Calculated properties

Formula & Case & Method & Remark & Highest defect-mode frequency in the harmonic, fixed-host approximation [cm⁻¹] & Bader charge on that Cl atom [e] \\
\hline
interstitial Cl in non-crystalline InGaZnO4 & charge -1, as a chloride ion, with Cl bonded to Ga at 2.35 Å, Zn at 2.54 Å & r²SCAN & a learned potential made the glass & 242 & -0.67 \\